DFT-r2SCAN run on In2CdGeN4 (I-42m) finished: mean atomic volume = 14.3 Å3/atom